Relaxed structures from a DFT study of these cases:
- bis(ethylcyclopentadienyl)ruthenium adsorbed on a full inhibitor layer of (dimethylamino)trimethylsilane (bound by SiMe3(NMe2) → SiC5H14N* + ½ H2; 1.9 per nm²) on bare Ir(111)
- the reaction Ru(EtCp)2 → C14H17Ru* + H* (by C-H scission; Ru(EtCp)2 = bis(ethylcyclopentadienyl)ruthenium) at a full inhibitor layer of (dimethylamino)trimethylsilane (bound by SiMe3(NMe2) → SiC5H14N* + ½ H2; 1.9 per nm²) on bare Ir(111)
- the reaction Ru(EtCp)2 → Ru(EtCp)* + EtCp* (Ru(EtCp)2 = bis(ethylcyclopentadienyl)ruthenium) at a full inhibitor layer of (dimethylamino)trimethylsilane (bound by SiMe3(NMe2) → SiC5H14N* + ½ H2; 1.9 per nm²) on bare Ir(111)
- bis(ethylcyclopentadienyl)ruthenium adsorbed on a full inhibitor layer of (dimethylamino)trimethylsilane (bound by SiMe3(NMe2) → SiC5H14N* + ½ H2; 1.9 per nm²), less one molecule per cell, on bare Ir(111)
- the reaction Ru(EtCp)2 → Ru(EtCp)* + EtCp* (Ru(EtCp)2 = bis(ethylcyclopentadienyl)ruthenium) at a full inhibitor layer of (dimethylamino)trimethylsilane (bound by SiMe3(NMe2) → SiC5H14N* + ½ H2; 1.9 per nm²), less one molecule per cell, on bare Ir(111)

They can include metastable forms and reference structures, such as a clean host or a free molecule. Learned potentials proposed many of the starting structures, and made any amorphous part.

A slab (C29H60Ir100N3RuSi3), relaxed in r2SCAN+rVV10 with the first 50 atoms held:
196
Lattice="13.5546 0 0 -6.7773 11.7386 0 0 0 30" pbc="T T F"
Ir 0 1.565 6
Ir 2.711 1.565 6
Ir 5.422 1.565 6
Ir 8.133 1.565 6
Ir 10.844 1.565 6
Ir -1.355 3.913 6
Ir 1.356 3.913 6
Ir 4.066 3.913 6
Ir 6.777 3.913 6
Ir 9.488 3.913 6
Ir -2.711 6.261 6
Ir 0 6.261 6
Ir 2.711 6.261 6
Ir 5.422 6.261 6
Ir 8.133 6.261 6
Ir -4.066 8.608 6
Ir -1.355 8.608 6
Ir 1.356 8.608 6
Ir 4.066 8.608 6
Ir 6.777 8.608 6
Ir -5.422 10.956 6
Ir -2.711 10.956 6
Ir 0 10.956 6
Ir 2.711 10.956 6
Ir 5.422 10.956 6
Ir 1.355 0.783 8.213
Ir 4.066 0.783 8.213
Ir 6.777 0.783 8.213
Ir 9.488 0.783 8.213
Ir 12.199 0.783 8.213
Ir 0 3.13 8.213
Ir 2.711 3.13 8.213
Ir 5.422 3.13 8.213
Ir 8.133 3.13 8.213
Ir 10.844 3.13 8.213
Ir -1.356 5.478 8.213
Ir 1.355 5.478 8.213
Ir 4.066 5.478 8.213
Ir 6.777 5.478 8.213
Ir 9.488 5.478 8.213
Ir -2.711 7.826 8.213
Ir 0 7.826 8.213
Ir 2.711 7.826 8.213
Ir 5.422 7.826 8.213
Ir 8.133 7.826 8.213
Ir -4.066 10.174 8.213
Ir -1.355 10.174 8.213
Ir 1.355 10.174 8.213
Ir 4.066 10.174 8.213
Ir 6.777 10.174 8.213
Ir 0.001 0.005 10.379
Ir 2.721 0.008 10.43
Ir 10.845 0.009 10.397
Ir 1.361 2.342 10.4
Ir 4.061 2.341 10.398
Ir 6.777 2.344 10.385
Ir 9.503 2.343 10.399
Ir -1.358 2.356 10.435
Ir -2.7 4.683 10.407
Ir -0.014 4.684 10.412
Ir 2.717 4.697 10.381
Ir 5.421 4.713 10.41
Ir 8.136 4.693 10.383
Ir -4.064 7.043 10.376
Ir -1.354 7.042 10.372
Ir 1.364 7.044 10.38
Ir 4.077 7.05 10.437
Ir 6.764 7.039 10.398
Ir -5.422 9.395 10.384
Ir -2.71 9.409 10.406
Ir 0.003 9.394 10.382
Ir 2.725 9.386 10.407
Ir 5.412 9.387 10.4
Ir -1.374 11.732 10.411
Ir 1.361 11.736 10.382
Ir 0.019 1.553 12.548
Ir 5.452 1.579 12.548
Ir 1.367 3.928 12.54
Ir 4.066 3.922 12.543
Ir -2.717 6.283 12.545
Ir 8.153 6.252 12.543
Ir -4.08 8.588 12.545
Ir -1.34 8.596 12.547
Ir 6.796 8.622 12.546
Ir 2.691 10.962 12.547
Ir 5.438 10.959 12.54
Ir 8.121 1.561 12.558
Ir 6.792 3.895 12.551
Ir 9.478 3.916 12.55
Ir 0.007 6.281 12.551
Ir 2.693 6.255 12.556
Ir 1.341 8.603 12.559
Ir -5.44 10.947 12.556
Ir 0.017 10.949 12.551
Ir 10.846 1.549 12.679
Ir 2.722 1.59 12.686
Ir -1.355 3.937 12.715
Ir 5.442 6.253 12.712
Ir 4.066 8.629 12.679
Ir -2.71 10.928 12.705
C 10.924 1.335 14.777
C 2.977 1.789 14.775
C 4.074 8.834 14.786
H 0.805 4.08 14.94
H 9.021 4.335 14.948
H 2.541 5.552 14.929
H 7.692 6.303 14.946
H -5.942 10.61 14.946
H 3.979 2.192 14.976
N -1.303 4.007 14.979
N 5.573 6.244 14.985
H -0.595 10.532 15.013
N -2.691 10.803 14.978
H 11.777 0.704 15.056
H 10.03 0.797 15.103
H 6.361 4.287 15.132
H -2.388 5.823 15.141
H -0.627 6.005 15.139
H -2.165 8.76 15.116
H -3.908 9.064 15.081
H 3.13 9.301 15.092
H 4.875 9.525 15.078
H 5.657 0.474 15.217
H 0.124 2.46 15.182
H 2.28 2.522 15.187
H 4.594 4.377 15.187
H 6.917 7.88 15.167
C 0.011 3.515 15.444
C 6.86 6.822 15.439
C 5.513 4.864 15.516
C -1.454 5.385 15.501
C -2.954 9.432 15.47
C -1.349 11.178 15.481
Si 2.857 0.212 15.703
Si 10.971 2.913 15.712
Si 4.221 7.251 15.708
H 1.7 11.007 15.723
C 2.675 6.212 15.795
H 1.801 6.869 15.823
C 9.356 3.831 15.862
C -5.583 11.115 15.851
H 0.448 0.136 16.107
H 8.586 3.099 16.127
H 0.115 3.649 16.527
H 6.967 6.707 16.523
H 5.556 4.875 16.614
H -1.443 5.379 16.6
H -2.972 9.419 16.57
H -1.29 11.04 16.566
H 9.41 4.576 16.662
H 2.678 5.586 16.694
H -5.561 10.383 16.666
C 1.899 11.303 16.746
H -0.65 8.476 17.025
H 6.989 0.963 17.193
H 3.801 10.233 17.233
C 3.36 0.539 17.49
C 7.886 0.464 17.524
C 11.493 2.579 17.488
C 4.702 7.588 17.5
C 3.006 10.891 17.547
H 4.297 1.091 17.582
H 12.348 1.903 17.565
H 5.534 8.289 17.595
H 2.572 1.152 17.942
H 10.649 2.085 17.978
H 4.958 6.677 18.05
H 3.838 8.038 17.999
C -0.259 8.648 18.017
H -1.837 3.486 18.056
H 1.578 7.375 18.054
H -3.341 11.368 18.092
Ru 1.152 10.246 18.504
C 0.927 8.071 18.558
C 8.487 0.605 18.816
C 2.883 11.52 18.824
H 6.458 2.609 18.876
H -1.734 10.073 18.931
C -0.826 9.496 19.02
H 5.922 1.123 19.663
H 3.57 11.416 19.652
C 6.59 1.983 19.762
C 8.037 1.529 19.905
H 8.692 2.41 19.908
C 1.09 8.56 19.89
C 0.003 9.445 20.187
H 6.274 2.567 20.627
H 1.895 8.302 20.559
H 8.184 1.044 20.874
H -0.7 11.112 21.29
C -0.266 10.128 21.49
H 1.784 10.743 21.818
H -1.034 9.564 22.035
C 0.97 10.268 22.37
H 1.326 9.293 22.709
H 0.755 10.866 23.257

A slab (C29H60Ir100N3RuSi3), relaxed in r2SCAN+rVV10 with the first 50 atoms held:
196
Lattice="13.5546 0 0 -6.7773 11.7386 0 0 0 30" pbc="T T F"
Ir 0 1.565 6
Ir 2.711 1.565 6
Ir 5.422 1.565 6
Ir 8.133 1.565 6
Ir 10.844 1.565 6
Ir -1.355 3.913 6
Ir 1.356 3.913 6
Ir 4.066 3.913 6
Ir 6.777 3.913 6
Ir 9.488 3.913 6
Ir -2.711 6.261 6
Ir 0 6.261 6
Ir 2.711 6.261 6
Ir 5.422 6.261 6
Ir 8.133 6.261 6
Ir -4.066 8.608 6
Ir -1.355 8.608 6
Ir 1.356 8.608 6
Ir 4.066 8.608 6
Ir 6.777 8.608 6
Ir -5.422 10.956 6
Ir -2.711 10.956 6
Ir 0 10.956 6
Ir 2.711 10.956 6
Ir 5.422 10.956 6
Ir 1.355 0.783 8.213
Ir 4.066 0.783 8.213
Ir 6.777 0.783 8.213
Ir 9.488 0.783 8.213
Ir 12.199 0.783 8.213
Ir 0 3.13 8.213
Ir 2.711 3.13 8.213
Ir 5.422 3.13 8.213
Ir 8.133 3.13 8.213
Ir 10.844 3.13 8.213
Ir -1.356 5.478 8.213
Ir 1.355 5.478 8.213
Ir 4.066 5.478 8.213
Ir 6.777 5.478 8.213
Ir 9.488 5.478 8.213
Ir -2.711 7.826 8.213
Ir 0 7.826 8.213
Ir 2.711 7.826 8.213
Ir 5.422 7.826 8.213
Ir 8.133 7.826 8.213
Ir -4.066 10.174 8.213
Ir -1.355 10.174 8.213
Ir 1.355 10.174 8.213
Ir 4.066 10.174 8.213
Ir 6.777 10.174 8.213
Ir 0.001 0.004 10.379
Ir 2.721 0.008 10.43
Ir 10.846 0.008 10.397
Ir 1.361 2.343 10.401
Ir 4.06 2.342 10.398
Ir 6.777 2.344 10.385
Ir 9.503 2.344 10.399
Ir -1.358 2.356 10.436
Ir -2.7 4.682 10.406
Ir -0.014 4.684 10.413
Ir 2.717 4.698 10.382
Ir 5.421 4.713 10.41
Ir 8.135 4.693 10.383
Ir -4.064 7.043 10.376
Ir -1.353 7.041 10.372
Ir 1.364 7.044 10.379
Ir 6.764 7.039 10.398
Ir 4.077 7.05 10.436
Ir -5.422 9.395 10.384
Ir -2.71 9.409 10.405
Ir 0.003 9.394 10.382
Ir 2.724 9.387 10.407
Ir 5.413 9.387 10.4
Ir -1.374 11.732 10.41
Ir 1.361 11.736 10.382
Ir 0.019 1.553 12.549
Ir 5.452 1.579 12.548
Ir 1.368 3.929 12.542
Ir 4.065 3.922 12.544
Ir -2.716 6.282 12.545
Ir 8.153 6.252 12.543
Ir -4.08 8.588 12.546
Ir -1.34 8.595 12.547
Ir 6.796 8.621 12.546
Ir 2.689 10.962 12.546
Ir 5.44 10.959 12.54
Ir 8.12 1.561 12.558
Ir 6.791 3.895 12.551
Ir 9.478 3.915 12.55
Ir 0.007 6.28 12.553
Ir 2.693 6.255 12.559
Ir 1.341 8.602 12.559
Ir -5.439 10.947 12.557
Ir 0.017 10.949 12.55
Ir 10.846 1.547 12.679
Ir 2.722 1.589 12.686
Ir -1.355 3.936 12.716
Ir 5.44 6.254 12.711
Ir 4.066 8.631 12.675
Ir -2.708 10.928 12.704
C 10.925 1.324 14.776
C 2.972 1.778 14.776
C 4.083 8.859 14.778
H 9.04 4.364 14.928
H 7.681 6.264 14.937
H -5.909 10.555 14.949
H 3.968 2.193 14.981
N -1.31 3.998 14.981
H 0.799 4.065 14.953
H 2.433 5.685 14.952
N 5.562 6.247 14.98
H -0.576 10.563 14.982
N -2.674 10.802 14.975
H 11.788 0.706 15.054
H 10.04 0.772 15.106
H 6.308 4.273 15.138
H -2.391 5.817 15.139
H -0.629 5.992 15.149
H -2.114 8.768 15.122
H -3.863 9.042 15.07
H 3.142 9.331 15.088
H 4.888 9.548 15.063
H 5.656 0.494 15.218
H 0.112 2.447 15.189
H 2.264 2.502 15.188
H 4.542 4.401 15.179
H 6.938 7.855 15.171
C 6.861 6.796 15.435
C 0 3.501 15.453
C 5.469 4.869 15.514
C -1.461 5.375 15.505
C -2.919 9.427 15.467
C -1.332 11.191 15.469
Si 2.864 0.199 15.701
Si 10.957 2.906 15.707
Si 4.232 7.28 15.706
C 9.341 3.825 15.834
C 2.667 6.276 15.845
C -5.569 11.086 15.846
H 1.643 11.082 15.79
H 8.557 3.089 16.042
H 1.829 6.964 15.995
H 0.448 0.102 16.073
H 0.098 3.633 16.537
H 6.968 6.671 16.519
H -1.258 11.038 16.55
H 5.504 4.882 16.613
H -1.457 5.367 16.604
H -2.947 9.414 16.566
H 9.371 4.54 16.662
H 2.715 5.592 16.7
H -5.548 10.373 16.677
C 1.846 11.353 16.818
H -0.305 8.248 16.965
H 6.93 0.991 17.319
H 3.751 10.27 17.264
C 3.358 0.532 17.49
C 11.456 2.576 17.49
C 4.749 7.647 17.479
H 5.588 8.343 17.543
C 7.834 0.489 17.629
H 4.309 1.059 17.59
H 12.312 1.903 17.581
C 2.957 10.918 17.603
H 2.583 1.175 17.921
H 10.606 2.08 17.969
H 3.896 8.121 17.973
C -0.097 8.524 17.99
H -1.886 3.485 18.061
H 5 6.753 18.056
H -3.38 11.371 18.109
H 1.783 7.399 18.439
H -1.785 9.908 18.513
Ru 1.111 10.25 18.549
C 1.016 8.081 18.772
C -0.876 9.405 18.804
C 8.441 0.589 18.923
C 2.842 11.512 18.898
H 6.215 2.334 19.165
H 3.533 11.389 19.72
H 5.919 0.832 20.041
C 6.498 1.758 20.049
H 8.551 2.402 20.016
C 7.992 1.457 20.057
C 0.935 8.687 20.07
C -0.241 9.504 20.079
H 3.315 7.169 20.314
H 3.715 8.883 20.287
H 6.211 2.341 20.926
C 3.264 8.094 20.89
H -0.586 10.09 20.919
H 8.274 0.979 20.999
C 1.827 8.446 21.248
H 1.395 7.634 21.848
H 3.866 7.957 21.789
H 1.807 9.335 21.884

A slab (C29H60Ir100N3RuSi3), relaxed in r2SCAN+rVV10 with the first 50 atoms held:
196
Lattice="13.5546 0 0 -6.7773 11.7386 0 0 0 30" pbc="T T F"
Ir 0 1.565 6
Ir 2.711 1.565 6
Ir 5.422 1.565 6
Ir 8.133 1.565 6
Ir 10.844 1.565 6
Ir -1.355 3.913 6
Ir 1.356 3.913 6
Ir 4.066 3.913 6
Ir 6.777 3.913 6
Ir 9.488 3.913 6
Ir -2.711 6.261 6
Ir 0 6.261 6
Ir 2.711 6.261 6
Ir 5.422 6.261 6
Ir 8.133 6.261 6
Ir -4.066 8.608 6
Ir -1.355 8.608 6
Ir 1.356 8.608 6
Ir 4.066 8.608 6
Ir 6.777 8.608 6
Ir -5.422 10.956 6
Ir -2.711 10.956 6
Ir 0 10.956 6
Ir 2.711 10.956 6
Ir 5.422 10.956 6
Ir 1.355 0.783 8.213
Ir 4.066 0.783 8.213
Ir 6.777 0.783 8.213
Ir 9.488 0.783 8.213
Ir 12.199 0.783 8.213
Ir 0 3.13 8.213
Ir 2.711 3.13 8.213
Ir 5.422 3.13 8.213
Ir 8.133 3.13 8.213
Ir 10.844 3.13 8.213
Ir -1.356 5.478 8.213
Ir 1.355 5.478 8.213
Ir 4.066 5.478 8.213
Ir 6.777 5.478 8.213
Ir 9.488 5.478 8.213
Ir -2.711 7.826 8.213
Ir 0 7.826 8.213
Ir 2.711 7.826 8.213
Ir 5.422 7.826 8.213
Ir 8.133 7.826 8.213
Ir -4.066 10.174 8.213
Ir -1.355 10.174 8.213
Ir 1.355 10.174 8.213
Ir 4.066 10.174 8.213
Ir 6.777 10.174 8.213
Ir 2.706 0.02 10.401
Ir 5.424 0.008 10.383
Ir 8.146 0.007 10.411
Ir 1.368 2.346 10.409
Ir 4.063 2.339 10.428
Ir 6.785 2.347 10.39
Ir -1.36 2.365 10.428
Ir 9.504 2.358 10.395
Ir -0.008 4.686 10.403
Ir 2.717 4.7 10.39
Ir 5.42 4.701 10.402
Ir 8.141 4.695 10.392
Ir 10.842 4.689 10.426
Ir -4.065 7.04 10.366
Ir -1.356 7.041 10.371
Ir 1.368 7.039 10.391
Ir 4.068 7.043 10.438
Ir 6.761 7.032 10.411
Ir -5.424 9.401 10.375
Ir -2.714 9.401 10.373
Ir 0.012 9.393 10.369
Ir 2.715 9.397 10.39
Ir 5.423 9.39 10.384
Ir 4.067 11.735 10.429
Ir 6.757 11.732 10.424
Ir 1.36 3.919 12.542
Ir 4.051 3.913 12.547
Ir 6.772 3.918 12.531
Ir -2.714 6.305 12.542
Ir -0.016 6.279 12.53
Ir 8.152 6.288 12.539
Ir -4.065 8.609 12.549
Ir -1.363 8.625 12.548
Ir 1.302 8.611 12.522
Ir 6.831 8.613 12.535
Ir -2.729 10.949 12.547
Ir 0.019 1.57 12.563
Ir 5.449 1.556 12.593
Ir 8.137 1.617 12.606
Ir 10.841 1.593 12.557
Ir 4.077 8.582 12.582
Ir -0.064 10.895 12.57
Ir -5.414 10.958 12.557
Ir 9.466 3.919 12.686
Ir -1.347 3.952 12.696
Ir 5.435 6.246 12.69
Ir 2.694 6.266 12.686
Ir 2.655 10.995 12.675
Ir 5.462 10.988 12.711
Ir 2.731 1.556 12.809
C 4.143 9.841 14.322
H 4.132 8.665 14.388
Ru 7.221 0.621 14.637
C 9.345 3.96 14.796
H 6.702 4.309 14.755
C 2.526 6.659 14.756
C 2.945 10.54 14.785
C 2.843 1.924 14.945
N -1.305 4.038 14.925
H -2.326 7.144 14.893
H 2.118 7.67 14.904
C 5.305 10.463 14.92
H 4.48 0.099 15.022
H -0.329 2.166 15.004
H 2.063 9.951 15.021
H 11.461 2.089 15.119
H 3.844 2.34 15.079
H 2.176 2.786 15.078
H 9.239 2.922 15.13
H 5.005 4.016 15.096
H 0.774 4.306 15.081
H 8.441 4.478 15.12
H -0.178 5.806 15.071
H 1.762 5.989 15.143
N 5.533 6.054 15.058
H 7.575 6.578 15.053
H 6.215 9.903 15.07
H -6.014 11.41 15.056
H -4.519 10.518 15.19
C -1.215 2.659 15.425
C 5.85 4.65 15.359
C -0.145 4.778 15.441
H 6.486 7.924 15.363
C 5.374 0.178 15.618
C 6.654 6.868 15.571
H -0.663 9.812 15.637
Si 10.741 4.755 15.665
C -2.713 6.618 15.771
C -5.258 11.082 15.772
C 3.44 11.483 15.774
Si 3.946 6.428 15.905
H -3.72 7.01 15.949
C -0.536 10.839 15.947
C 4.786 11.38 15.928
H 5.497 2.362 16.13
C 5.944 1.385 16.152
H 9.604 0.411 16.354
Si 2.377 0.835 16.449
H 6.109 4.523 16.42
H -1.141 2.668 16.511
H 3.273 4.091 16.525
H -0.14 4.779 16.541
H -5.7 10.411 16.507
H -2.09 6.89 16.63
H 4.499 8.815 16.6
H 6.784 6.721 16.652
C 0.538 11.374 16.7
H -0.312 0.606 16.838
C 7.145 1.045 16.847
H -3.359 9.881 16.912
H 8.17 2.892 17.029
C 12.286 0.179 17.115
H 0.696 2.623 17.117
C 3.513 5.011 17.059
C 4.176 7.883 17.06
H 1.376 10.807 17.075
C 10.718 4.262 17.489
H 3.2 8.072 17.518
N 3.527 0.143 17.57
H 11.689 0.984 17.555
C 1.454 2.015 17.601
C 7.988 1.999 17.631
H 2.613 5.314 17.604
H 10.567 3.196 17.661
H 8.966 1.552 17.829
H 4.284 4.793 17.802
H 6.267 9.986 17.799
C -3.107 10.46 17.799
H 4.872 7.649 17.869
H 2.183 2.711 18.023
H -1.936 4.571 18.027
H 9.879 4.791 17.954
H -2.067 10.221 18.057
C 5.731 10.851 18.192
H 1.002 1.481 18.441
H 4.167 1.971 18.387
C 4.128 0.909 18.635
H -3.74 10.108 18.63
H 4.776 10.491 18.581
H 5.158 0.577 18.806
H 6.396 2.904 18.806
C 7.36 2.417 18.963
H 6.312 11.259 19.022
H 8.016 3.118 19.481
H 3.584 0.806 19.588
H 7.196 1.557 19.615

A slab (C29H60Ir100N3RuSi3), relaxed in r2SCAN+rVV10 with the first 50 atoms held:
196
Lattice="13.5546 0 0 -6.7773 11.7386 0 0 0 30" pbc="T T F"
Ir 0 1.565 6
Ir 2.711 1.565 6
Ir 5.422 1.565 6
Ir 8.133 1.565 6
Ir 10.844 1.565 6
Ir -1.355 3.913 6
Ir 1.356 3.913 6
Ir 4.066 3.913 6
Ir 6.777 3.913 6
Ir 9.488 3.913 6
Ir -2.711 6.261 6
Ir 0 6.261 6
Ir 2.711 6.261 6
Ir 5.422 6.261 6
Ir 8.133 6.261 6
Ir -4.066 8.608 6
Ir -1.355 8.608 6
Ir 1.356 8.608 6
Ir 4.066 8.608 6
Ir 6.777 8.608 6
Ir -5.422 10.956 6
Ir -2.711 10.956 6
Ir 0 10.956 6
Ir 2.711 10.956 6
Ir 5.422 10.956 6
Ir 1.355 0.783 8.213
Ir 4.066 0.783 8.213
Ir 6.777 0.783 8.213
Ir 9.488 0.783 8.213
Ir 12.199 0.783 8.213
Ir 0 3.13 8.213
Ir 2.711 3.13 8.213
Ir 5.422 3.13 8.213
Ir 8.133 3.13 8.213
Ir 10.844 3.13 8.213
Ir -1.356 5.478 8.213
Ir 1.355 5.478 8.213
Ir 4.066 5.478 8.213
Ir 6.777 5.478 8.213
Ir 9.488 5.478 8.213
Ir -2.711 7.826 8.213
Ir 0 7.826 8.213
Ir 2.711 7.826 8.213
Ir 5.422 7.826 8.213
Ir 8.133 7.826 8.213
Ir -4.066 10.174 8.213
Ir -1.355 10.174 8.213
Ir 1.355 10.174 8.213
Ir 4.066 10.174 8.213
Ir 6.777 10.174 8.213
Ir 2.705 0.022 10.401
Ir 5.423 0.008 10.383
Ir 8.145 0.007 10.407
Ir 1.367 2.346 10.409
Ir 4.063 2.339 10.429
Ir 6.785 2.347 10.391
Ir -1.36 2.364 10.43
Ir 9.505 2.358 10.393
Ir -0.009 4.686 10.404
Ir 2.716 4.7 10.391
Ir 5.42 4.702 10.401
Ir 8.141 4.695 10.392
Ir 10.841 4.689 10.426
Ir -4.064 7.041 10.366
Ir -1.356 7.04 10.369
Ir 1.368 7.04 10.39
Ir 4.068 7.044 10.439
Ir 6.761 7.032 10.411
Ir -5.423 9.403 10.375
Ir -2.714 9.401 10.372
Ir 0.014 9.39 10.366
Ir 2.717 9.399 10.393
Ir 5.424 9.39 10.382
Ir 4.065 11.735 10.431
Ir 6.756 11.732 10.427
Ir 1.359 3.92 12.543
Ir 4.052 3.915 12.546
Ir 6.771 3.919 12.531
Ir -2.714 6.305 12.541
Ir -0.016 6.28 12.53
Ir 8.151 6.289 12.538
Ir -4.064 8.611 12.549
Ir -1.363 8.624 12.545
Ir 1.305 8.612 12.522
Ir 6.835 8.615 12.535
Ir -2.731 10.952 12.546
Ir 0.022 1.569 12.567
Ir 5.449 1.554 12.592
Ir 8.137 1.621 12.606
Ir 10.84 1.594 12.558
Ir 4.086 8.586 12.579
Ir -0.067 10.888 12.556
Ir -5.412 10.961 12.562
Ir 9.463 3.92 12.689
Ir -1.349 3.953 12.694
Ir 5.436 6.244 12.692
Ir 2.696 6.269 12.685
Ir 2.654 10.998 12.689
Ir 5.464 10.985 12.724
Ir 2.728 1.561 12.825
C 4.224 9.846 14.325
H 4.224 8.671 14.382
Ru 7.234 0.562 14.613
C 9.324 3.977 14.799
H 6.683 4.297 14.767
C 2.522 6.66 14.754
C 3.009 10.528 14.78
N -1.328 4.03 14.92
H -2.288 7.136 14.888
H 2.108 7.67 14.899
C 5.37 10.475 14.946
H 4.471 0.083 15.024
C 2.893 1.982 14.957
H -0.387 2.138 15
H 2.152 9.906 15.023
H 11.4 2.094 15.069
H 3.928 2.322 15.051
H 2.295 2.895 15.071
H 9.194 2.942 15.137
H 4.986 4.016 15.118
H 0.757 4.268 15.09
H 8.427 4.511 15.115
H -0.177 5.78 15.083
H 1.762 5.986 15.14
N 5.528 6.054 15.063
H 7.573 6.572 15.056
H 6.3 9.947 15.094
H -5.804 11.304 15.163
C -1.273 2.644 15.405
C 5.835 4.647 15.371
C -0.159 4.75 15.448
H 6.488 7.921 15.364
H -4.28 10.508 15.437
H -0.703 9.74 15.548
C 5.386 0.125 15.592
C 6.653 6.865 15.573
Si 10.728 4.763 15.664
C -2.713 6.626 15.757
C 3.48 11.466 15.787
Si 3.945 6.449 15.905
H -3.719 7.037 15.895
C -0.549 10.756 15.882
C -5.064 11.086 15.938
C 4.825 11.376 15.953
C 5.981 1.297 16.168
H 5.553 2.284 16.193
H 9.628 0.372 16.378
H 6.098 4.525 16.431
Si 2.431 0.962 16.509
H -1.229 2.635 16.492
H -0.16 4.745 16.547
H 3.295 4.122 16.579
H -2.115 6.898 16.634
H 4.514 8.843 16.59
C 0.549 11.244 16.632
H 6.783 6.718 16.655
H -5.51 10.465 16.715
C 7.174 0.91 16.846
H -0.269 0.587 16.855
H 0.584 2.638 17.038
C 4.178 7.915 17.045
H 1.374 10.644 16.984
C 12.327 0.169 17.141
H 8.864 2.202 17.091
C 3.516 5.06 17.089
H -3.21 10.17 17.377
C 10.712 4.288 17.495
H 3.198 8.114 17.494
H 11.739 0.977 17.587
C 1.373 2.115 17.565
H 2.608 5.366 17.618
N 3.626 0.509 17.706
C 8.03 1.814 17.68
H 10.608 3.221 17.693
H 4.286 4.878 17.844
H 6.296 9.967 17.809
H 7.433 2.693 17.944
H 9.847 4.787 17.945
H 4.863 7.676 17.863
H 2.032 2.881 17.977
H -1.96 4.647 18.031
C -2.895 10.891 18.13
C 5.771 10.835 18.212
H 4.121 2.479 18.258
H -1.822 10.735 18.305
H 0.941 1.579 18.414
C 4.181 1.46 18.641
H 4.817 10.482 18.608
H 9.216 0.304 18.703
H 5.241 1.243 18.827
C 8.565 1.147 18.944
H 6.364 11.234 19.038
H -3.419 10.652 19.071
H 9.147 1.856 19.536
H 7.75 0.771 19.566
H 3.666 1.437 19.616
